Calculated properties

compound	symmetry	system	functional	result
WMoTa₂CN	#10	(2+2) SL	GGA-PBEsol	E_form -0.5 eV per atom
IrPd	P4/mmm	1 + 1 superlattice	GGA-PBEsol	bulk modulus 295 GPa
ordered AlP₀.₅As₀.₅	#160	-	WC	atomic volume 22 Å³/atom
AgCuTa₂S₄	#156	(1+1) SL	vdW-DF-cx	atomic volume 17 Å³/atom